Calculated properties

Compound & Space group & Method & Result \\
\hline
CaMg$_2$Zn$_3$ & P6$_3$/mmc & DFT (r2SCAN) & plasma frequency ω$_p$ 5.18 eV; RMS Fermi velocity 7.63 ×10⁵ m/s; resistivity–mean free path product (ρλ) 14.3 ×10⁻¹⁶ Ω m²; lowest free-carrier plasma energy 4.72 eV; largest principal plasma frequency 5.39 eV; ρ × λ (best axis) 13.4 ×10⁻¹⁶ Ω m² \\
PtYZr & Pnma & DFT (r2SCAN) & plasma frequency ω$_p$ 2.68 eV; RMS Fermi velocity 2.84 ×10⁵ m/s; resistivity–mean free path product (ρλ) 21.6 ×10⁻¹⁶ Ω m²; lowest free-carrier plasma energy 2.29 eV; largest principal plasma frequency 3.01 eV; ρ × λ (best axis) 17.5 ×10⁻¹⁶ Ω m² \\
Rh5Pt4 & I4/mmm & DFT (r2SCAN) & plasma frequency ω$_p$ 7.43 eV; RMS Fermi velocity 4.28 ×10⁵ m/s; resistivity–mean free path product (ρλ) 4.10 ×10⁻¹⁶ Ω m²; lowest free-carrier plasma energy 7.40 eV; largest principal plasma frequency 7.47 eV; ρ × λ (best axis) 3.96 ×10⁻¹⁶ Ω m² \\
BaCaPd$_4$ & F-43m & DFT (r2SCAN) & plasma frequency ω$_p$ 2.52 eV; RMS Fermi velocity 4.08 ×10⁵ m/s; resistivity–mean free path product (ρλ) 36.3 ×10⁻¹⁶ Ω m² \\
Au$_3$GaSn & C2/m & DFT (r2SCAN) & plasma frequency ω$_p$ 5.75 eV; RMS Fermi velocity 8.94 ×10⁵ m/s; resistivity–mean free path product (ρλ) 14.2 ×10⁻¹⁶ Ω m²; lowest free-carrier plasma energy 5.35 eV; largest principal plasma frequency 6.21 eV; ρ × λ (best axis) 12.7 ×10⁻¹⁶ Ω m² \\
RhTa$_5$ & C2/m & DFT (r2SCAN) & plasma frequency ω$_p$ 5.47 eV; RMS Fermi velocity 5.93 ×10⁵ m/s; resistivity–mean free path product (ρλ) 10.5 ×10⁻¹⁶ Ω m²; lowest free-carrier plasma energy 4.74 eV; largest principal plasma frequency 5.81 eV; ρ × λ (best axis) 9.14 ×10⁻¹⁶ Ω m² \\
Al$_4$Fe$_{15}$Ga & P4/mmm & DFT (r2SCAN) & plasma frequency ω$_p$ 3.54 eV; RMS Fermi velocity 3.87 ×10⁵ m/s; resistivity–mean free path product (ρλ) 17.1 ×10⁻¹⁶ Ω m²; lowest free-carrier plasma energy 3.23 eV; largest principal plasma frequency 3.68 eV; ρ × λ (best axis) 15.4 ×10⁻¹⁶ Ω m² \\
ScCoNiB2 & I-4m2 & DFT (r2SCAN) & plasma frequency ω$_p$ 5.32 eV; RMS Fermi velocity 5.52 ×10⁵ m/s; resistivity–mean free path product (ρλ) 10.0 ×10⁻¹⁶ Ω m²; lowest free-carrier plasma energy 4.60 eV; largest principal plasma frequency 6.53 eV; ρ × λ (best axis) 6.88 ×10⁻¹⁶ Ω m² \\
C$_4$PtTi$_6$ & Cmcm & DFT (r2SCAN) & plasma frequency ω$_p$ 2.99 eV; RMS Fermi velocity 3.50 ×10⁵ m/s; resistivity–mean free path product (ρλ) 21.2 ×10⁻¹⁶ Ω m²; lowest free-carrier plasma energy 1.70 eV; largest principal plasma frequency 4.21 eV; ρ × λ (best axis) 11.1 ×10⁻¹⁶ Ω m² \\
AuBi$_4$Rh & C2/c & r2SCAN+rVV10 & plasma frequency ω$_p$ 3.23 eV; RMS Fermi velocity 5.10 ×10⁵ m/s; resistivity–mean free path product (ρλ) 26.1 ×10⁻¹⁶ Ω m²; lowest free-carrier plasma energy 2.88 eV; largest principal plasma frequency 3.61 eV; ρ × λ (best axis) 22.9 ×10⁻¹⁶ Ω m² \\
CrGa$_2$Ir$_4$Mg & P4/mmm & DFT (r2SCAN) & plasma frequency ω$_p$ 2.28 eV; RMS Fermi velocity 3.65 ×10⁵ m/s; resistivity–mean free path product (ρλ) 51.3 ×10⁻¹⁶ Ω m²; lowest free-carrier plasma energy 1.23 eV; largest principal plasma frequency 2.66 eV; ρ × λ (best axis) 39.7 ×10⁻¹⁶ Ω m² \\
C$_3$Ti$_2$W$_2$ & C2/m & DFT (r2SCAN) & plasma frequency ω$_p$ 4.10 eV; RMS Fermi velocity 4.75 ×10⁵ m/s; resistivity–mean free path product (ρλ) 14.8 ×10⁻¹⁶ Ω m²; lowest free-carrier plasma energy 3.31 eV; largest principal plasma frequency 4.53 eV; ρ × λ (best axis) 12.4 ×10⁻¹⁶ Ω m² \\